Crystal & Symmetry & Method & N K-edge XANES first-peak cross section (BSE) [Mb] \\
\hline
rhombohedral strontium nitride chloride (Sr$_{2}$NCl) & R-3m, rhombohedral & the Bethe-Salpeter equation for an X-ray absorption spectrum (on r2SCAN's bands) & 2.90 \\